formula & system & method & remark & calculated mean energy of the majority-spin W d level in the gap (above the valence band edge) [eV] & calculated bottom of the majority-spin W d level in the gap (above the valence band edge) [eV] & calculated top of the majority-spin W d level in the gap (above the valence band edge) [eV] & filling of the majority-spin W d level in the gap [%] & share on W of the majority-spin W d level in the gap [%] \\
\hline
SnO2 (P42/mnm) with W on 6.25% of the Sn sites (1.7×10²¹ cm⁻³) & periodic array of neutral dopants, at the undoped r2SCAN lattice, no spin-orbit coupling & HSE06 on r²SCAN geometries & not checked against measurements; dopant states pin the Fermi level, so the carrier count is an estimate & 2.59 & 2.58 & 2.61 & 100 & 73 \\
InGaZnO$_{4}$ (R3m) containing 1.4×10²¹ cm⁻³ of W_Ga defects (11.1% of Ga sites) & crystal with Ga and Zn in separate layers, periodic array of neutral dopants, at the undoped r2SCAN lattice, site symmetry m, no spin-orbit coupling & HSE06 on r²SCAN geometries & not checked against measurements; another form is close in energy, and other methods may prefer it & 2.63 & 2.61 & 2.66 & 100 & 72 \\